First-principles data

aqueous [Ru(NH2OH)3(H2O)3]³⁺, octahedral, doublet, ligand bound by 2 O on N and 1 amine N, protonated at O on N and amine N ×2; ligand, in any protonation state: hydroxylamine by B3LYP-D4/C-PCM with no outer waters => shortest bond length from Ru to the ligand's O on N 1.957 Å, longest bond length from Ru to the ligand's O on N 1.967 Å, bond length from Ru to the ligand's amine N 2.069 Å, shortest bond length from Ru to water 2.098 Å, longest bond length from Ru to water 2.143 Å